Computed values

bare, unpassivated (1̄11) surface of the monoclinic polymorph of HfO₂, C atom (in C8H24N4Ta; bonded to 3 H and N; one of 8 alike) of the adsorbed product of the step Ta(NMe2)5 → Ta(NMe2)4* + NMe2*, surface coverage 0.76 nm⁻²
functional: HSE06 ΔSCF on r2SCAN+rVV10 geometries
remark: not checked against measurements; the product may have lower forms
C 1s XPS binding-energy shift relative to C bonded to 3 H and N in gas-phase pentakis(dimethylamino)tantalum: 0.27 eV

amorphous SiO₂ surface at a coverage of 4.1 F atoms per nm², C atom (bonded to 3 H and N; one of 6 alike) of intact adsorbed HfCp(NMe2)3, surface coverage 0.69 nm⁻²
functional: HSE06 ΔSCF on r2SCAN+rVV10 geometries
remark: not checked against measurements; one small patch, and a learned potential made the glass; the surface is metastable, as it has a lower form
ΔBE(C 1s) vs. C bonded to 3 H and 1 N in HfCp(NMe2)3(g): 0.57 eV